Simulation summary

When Cd2SnSiAs4 (space group Fmm2) is calculated with HSE06 hybrid DFT (remark: doubtful: it includes the strain energy of another functional's geometry), the E − E(I-4 ordering) is 54.60 meV/atom.

We ran DFT-LDA on AuAlSnSe4 (space group C2) (chemically ordered, C2) and found that its E − E(I-4 ordering) is 28.52 meV/atom.